Crystal  Symmetry  Method  Formation energy [eV per atom]  measured
claudetite (As2O3)  P21/c  HSE06+D3  -1.19  formation enthalpy = -313 kcal/mol for As4O6 (monoclinic, 298 K)
GeB4CO6  F-43m, cubic  r2SCAN meta-GGA  -1.92  -
Fe5N  Pmma, orthorhombic  r2SCAN meta-GGA  -0.03  -
Zr4C3N  R-3m, rhombohedral  r2SCAN meta-GGA  -1.28  -
La2PdAg2Bi4  P21/m, monoclinic  r2SCAN+rVV10  -0.67  -
TaRe2Si  Fm-3m, cubic  r2SCAN meta-GGA  -0.27  -
Co12Ni10PtB6  Fm-3m, cubic  r2SCAN meta-GGA  -0.10  -
HfWN3  Pnma  r2SCAN meta-GGA  -1.07  -
SrLaCuN2  Cmcm, orthorhombic  r2SCAN meta-GGA  -0.96  -
Mn3CrO6  Ia-3, cubic  r2SCAN+U  -2.13  -
Ge2Te  Cmcm, orthorhombic  r2SCAN+rVV10  0.01  -
NiPdGe  P4/nmm, tetragonal  r2SCAN meta-GGA  -0.44  -
KCuWS4  I-4, tetragonal  r2SCAN meta-GGA  -0.86  -
BaCu2S2  I41/amd, tetragonal  r2SCAN meta-GGA  -1.08  -
Sc2NbO5  P21/c, monoclinic  r2SCAN meta-GGA  -3.41  -
V5Pd4Au6  C2/m, monoclinic  r2SCAN meta-GGA  -0.22  -
Ge3As2Se3  C2, monoclinic  r2SCAN+rVV10  -0.17  -
elpasolite Rb2NaCrF6  -  r2SCAN+U  -3.15  -
MgZn3Se4  Pmn21  r2SCAN meta-GGA  -0.99  -
NiPd8B  C2/m, monoclinic  DFT (PBEsol)  -0.11  -
Sc2MoN3  C222  r2SCAN meta-GGA  -1.63  -
Ag2ZnRuO4  P-1, triclinic  r2SCAN meta-GGA  -0.90  -
BiMoO3  P-1  r2SCAN+rVV10  -1.72  -
YCoTi2N4  P21/m, monoclinic  r2SCAN meta-GGA  -1.48  -